First-principles data

According to LDA, AgZnGa in I4mm, #107 has an electronic density of states near the Fermi level (within about 0.4 eV) of 0.238 states/eV per atom.